Computed values

Task: estimate the r²SCAN on r²SCAN+rVV10 geometries result for the reaction Zr-O + H2O → Zr-OH + H-O of one molecule with one Zr-O bond in a-ZrO2 (single typical site: bond length 2.05 Å, Zr under attack with 7 O neighbors, departing O with 3 Zr neighbors and angles to the bond of 98° and 140°) (remark: not checked against measurements; a learned potential made the glass; other bonds change too; the search is unsure in glasses with a metal).
Answer: energy of the unreacted molecule adjacent to the bond vs. the isolated molecule and guest-free glass 1.72 eV

Task: estimate the ωB97X-D3(BJ) result for gas-phase silyl group transfer between WCl5 and SiH2Cl2 producing W(SiHCl2)Cl4 and HCl.
Answer: reacting W-Cl bond length in reactant 1 2.30 angstrom, Mayer's bond order for the reacting tungsten-chlorine bond in the first-listed reactant 1.10, first reactant's Hirshfeld charge on tungsten 0.51 e, R_H–Si (reacting bond in reactant 2) 1.47 angstrom and Mayer bond order (MBO) of the reactive H–Si bond in the second reactant 0.94